Task: estimate the r2SCAN+rVV10 result for Cs₂CeAu₂Se₄ (space group C2/m, No. 12).
Answer: avg. Bader vol. (Cs) 36.8 Å^3, avg. Bader vol. (Ce) 19.3 Å^3, avg. Bader vol. (Au) 24.1 Å^3 and avg. Bader vol. (Se) 31.5 Å^3

Task: estimate the r2SCAN+rVV10 result for Ba2Cu2SbAs (space group P-6m2).
Answer: shear modulus G 33.4 GPa, Young's modulus E 83.4 GPa, Poisson's ratio (μ) 0.25, volumetric mass density 6.19 g/cm^3, bulk modulus 54.7 GPa and universal elastic anisotropy (AU) 0.09

Task: estimate the DFT-r2SCAN result for K2RuBr2F4 (space group C2/m).
Answer: net magnetization 0.22 μ_B/atom

Task: estimate the r2SCAN+rVV10 result for NaTlBeI₄ (space group P2₁/m, No. 11).
Answer: avg. Bader vol. (Na) 10.8 Å^3, avg. Bader vol. (Tl) 32.6 Å^3, avg. Bader vol. (Be) 2.7 Å^3 and avg. Bader vol. (I) 49.7 Å^3

Task: estimate the DFT-r2SCAN result for V₂WMo (space group P4/mmm, No. 123).
Answer: position of the reflectivity dip 410 nm and reflectance at the dip 54 %

Q: What does DFT-r2SCAN give for FrKHfO3 (space group Cmcm)?
A: The calculated energy band gap is 3.91 eV.

Task: estimate the DFT-r2SCAN result for AgAu₂Zn₂ (space group C2/m, No. 12).
Answer: CIELAB lightness 88, CIELAB a* 2, CIELAB yellow-blue coordinate b* 4 and chroma C* 5

Task: estimate the DFT-r2SCAN result for LaCoNiAs2 (space group P4/nmm).
Answer: interband part of Im ε(ω) at a photon energy of 3 eV 12 and interband part of Im ε(ω) at a photon energy of 5 eV 8.5

Task: estimate the DFT-r2SCAN result for ZrNb(PO₄)₃ (space group R3c, No. 161).
Answer: density-of-states mass of conduction electrons 8.1 m0, CB effective density of states at 300 K 5.8e+20 cm⁻³, energy distance from the lowest conduction band to the next 0.00 eV, effective mass (holes) 5.7 m0, valence-band density-of-states effective mass 14 m0 and effective DOS Nv (T = 300 K) 1.3e+21 cm⁻³

Q: What does DFT-r2SCAN give for Pt3Zn5 (space group Cmmm)?
A: The DOS at EF is 0.22 per eV per atom.

Q: What does DFT-r2SCAN give for La₄ZnIn₃ (space group P4/mmm, No. 123)?
A: The La 5d projected DOS at the Fermi level (states/eV per La atom) is 0.85, the La 4f projected DOS at the Fermi level (states/eV per La atom) is 0.076, the Zn 3d projected DOS at the Fermi level (states/eV per Zn atom) is 0.013, the In 5s projected DOS at the Fermi level (states/eV per In atom) is 0.033 and the In 5p projected DOS at the Fermi level (states/eV per In atom) is 0.35.

Task: estimate the r2SCAN+rVV10 result for Ag₃HfS₄ (space group P4̄3m, No. 215).
Answer: DOS at EF 0.70 per eV per atom